{"formula": "MoNb7N8", "sg": "P2/m, #10", "xc": "WC", "density of states within about 0.4 eV of the Fermi energy [states/eV per atom]": 0.502}